Calculated properties

monoclinic Cl1 Cu2 N1 in C2, no. 5, (100) surface, thickness t = 7.1 Å / PBEsol / mean distance to the nearest neighbour: 1.883 Å / distance between the film's outermost nuclei: 6.017 Å / shortest distance between two atoms: 1.771 Å